Calculated properties

Task: estimate the r2SCAN+rVV10 result for one C atom on freestanding graphene perforated by a six-carbon, single-hexagon pore (remark: r2SCAN+rVV10 missed the one such barrier measured; the atom falls into the opening, which then holds it; leaving the opening costs more; changing places with one of the sheet's atoms may be far easier).
Answer: through-sheet diffusion barrier measured from the landing position 0.00 eV

Task: estimate the r2SCAN+rVV10 result for one Zr atom on free-standing monolayer 1H-MoS2 with O substituting both S atoms of one column (remark: not checked against measurements; assumes that the spin changes freely).
Answer: through-plane migration barrier across the sheet from the landing site 2.58 eV

Q: What does RPBE on r2SCAN+rVV10 geometries give for one Cs atom on free-standing monolayer 1H-MoTe2 with two Te vacancies, one in each face and as close as they can be (remark: not checked against measurements)?
A: The through-plane migration barrier across the sheet from the landing site is 2.56 eV.

Q: What does RPBE on r2SCAN+rVV10 geometries give for one Ta atom on suspended single-layer 1T-SnS2 with a closest-spaced pair of V_S, one per face (remark: not checked against measurements; a trap on the path costs more to leave)?
A: The through-plane migration barrier across the sheet from the landing site is 0.59 eV.

Task: estimate the rev-vdW-DF2 on r2SCAN+rVV10 geometries result for one F atom on free-standing graphene with a four-atom hole (one C and its three neighbours) whose 6 rim atoms each carry one H (remark: r2SCAN+rVV10 missed the one such barrier measured; only between two bound sites, not for getting free; leaving the opening costs more; partly strain, at r2SCAN+rVV10's lattice constant).
Answer: through-sheet diffusion barrier measured from the landing position 0.68 eV and barrier to pass through the sheet from its deepest site 0.85 eV

Q: What does r2SCAN+rVV10 give for one Re atom on suspended single-layer 1H-MoSe2 with a vacancy cluster of one Mo plus its six nearest-neighbour Se atoms (remark: not checked against measurements; the empty opening is metastable; a trap on the path costs more to leave; leaving the opening costs more)?
A: The through-plane migration barrier across the sheet from the landing site is 0.76 eV.

Q: What does HSE06+rVV10 on r2SCAN+rVV10 geometries give for Cd single atom on defective free-standing 1H-MoSe2 monolayer with a four-atom vacancy (1 Mo + 3 neighbouring Se) cut from the upper side (remark: not checked against measurements; leaving the opening costs more; this method shows no barrier at that structure)?
A: The penetration barrier from below, relative to the landing site is -0.03 eV.

Task: estimate the r2SCAN+rVV10 on rev-vdW-DF2 geometries result for individual Cs atom on a free-standing 1H-TaS2 monolayer in which O occupies one S site of the upper S plane (remark: not checked against measurements; noisy, as this method makes the sheet falsely magnetic).
Answer: crossing barrier from the upper face to the lower face, with the landed adatom as initial state 9.26 eV and penetration barrier from below, relative to the landing site 8.91 eV

Q: What does rev-vdW-DF2 on r2SCAN+rVV10 geometries give for one Sr atom on free-standing monolayer 1T-PtS2 with one S vacancy in the upper face (remark: not checked against measurements; assumes that the spin changes freely)?
A: The crossing barrier from the upper face to the lower face, with the landed adatom as initial state is 2.86 eV and the penetration barrier from below, relative to the landing site is 2.77 eV.